DFT results

Q: What does GGA-PBEsol give for Sc$_2$SrBa$_2$S$_6$ (space group I4mm)?
A: The mean electron effective mass is 0.92 m_e.

Task: estimate the GGA-PBEsol result for ordered In$_{0.2}$Ga$_{0.6}$Al$_{0.2}$P$_{0.2}$As$_{0.8}$ (space group Cm).
Answer: mean electron effective mass 0.05 m_e

Task: estimate the GGA-PBEsol result for AlSc$_3$O$_6$ (space group R3) (remark: doubtful).
Answer: mean electron effective mass 2.42 m_e

Task: estimate the PBE+D3(BJ) result for Se$_2$S$_7$ (space group P1) (remark: doubtful).
Answer: mean electron effective mass 1.82 m_e

Q: What does PBE+D3(BJ) give for NaSbSeTe (space group Pmn2$_1$) (remark: doubtful: the gap is so narrow that the bands may be inverted)?
A: The mean electron effective mass is 0.10 m_e.

Task: estimate the r2SCAN+rVV10 result for a nanosheet of BiSbSe$_2$Te (space group R3m) (1L).
Answer: mean electron effective mass 0.11 m_e

Task: estimate the GLLB-SC result for ordered Sn$_{0.2}$Ge$_{0.8}$Te (space group Cm) (remark: doubtful).
Answer: mean electron effective mass 0.11 m_e

Task: estimate the r²SCAN result for ZrNCl (space group R$\bar{3}$m).
Answer: mean electron effective mass 0.81 m_e

Task: estimate the rev-vdW-DF2 result for a nanosheet of FeC$_2$N$_2$Te$_2$ (space group C2/m) (1L) (remark: doubtful).
Answer: mean electron effective mass 0.69 m_e

Task: estimate the DFT-LDA result for a nanosheet of ordered SnS$_{1.5}$Se$_{0.5}$ (space group C2/m) (1L).
Answer: mean electron effective mass 0.35 m_e

Q: What does GGA-PBEsol give for ordered MgGe$_{0.5}$Si$_{0.5}$N$_2$ (space group Pc)?
A: The mean electron effective mass is 0.30 m_e.

Task: estimate the GGA-PBE result for MoAsF (space group R3m).
Answer: mean electron effective mass 0.83 m_e

Task: estimate the r²SCAN result for ordered BaZn$_{0.5}$Cd$_{0.5}$OSe (space group Pm).
Answer: mean electron effective mass 0.35 m_e

Task: estimate the GGA-PBE result for ordered In$_{0.2}$Ga$_{0.4}$Al$_{0.4}$As$_{0.4}$P$_{0.6}$ (space group Cm).
Answer: mean electron effective mass 0.09 m_e

Q: What does rVV10 give for a sheet of orthorhombic GeS (space group Pnma) (3 layers) (remark: doubtful)?
A: The mean electron effective mass is 1.69 m_e.

Task: estimate the GGA-PBE result for Sr2PbMgNb2O9 (space group No. 164) (remark: doubtful).
Answer: mean electron effective mass 0.75 m_e

Q: What does GGA-PBE give for Li3AgCl3Br (space group I4mm)?
A: The mean electron effective mass is 0.40 m_e.

Task: estimate the mBJ result for Al4B4N4As3P (space group P-6m2) (remark: doubtful: the gap is so narrow that the bands may be inverted).
Answer: mean electron effective mass 0.13 m_e

Q: What does GGA-PBE give for Ag3NbTe2S2 (space group Cmm2)?
A: The mean electron effective mass is 1.07 m_e.

Q: What does rSCAN give for Al$_2$AgCuS$_4$ (space group I$\bar{4}$)?
A: The mean electron effective mass is 0.23 m_e.

Q: What does MS2 give for VTaP$_2$O$_{10}$ (space group Cm) (remark: doubtful)?
A: The mean electron effective mass is 4.00 m_e.

Q: What does non-SCC DFTB+LJ (tight binding) give for rhombohedral MoS$_2$?
A: The mean electron effective mass is 0.90 m_e.
As measured, MoS2 (P63/mmc) has an electron mass of 0.85 m_e (approximate, electron-doped surface layer, density of order 1e13 cm-2, ARPES).

Task: estimate the GGA-PBE result for VSn3O8 (space group Immm) (remark: doubtful).
Answer: mean electron effective mass 2.95 m_e

Task: estimate the DFT-LDA result for Mg5Cd2Se7 (space group Immm) (remark: doubtful: the gap is so narrow that the bands may be inverted).
Answer: mean electron effective mass 0.31 m_e